First-principles data

aluminum orthoarsenate(101̄0) surface in #190
functional: r2SCAN+rVV10
surface energy per unit area: 0.1 J m⁻²

YSn2TaN4 in C2/m
functional: r2SCAN+rVV10
enthalpy of formation: -0.8 eV/atom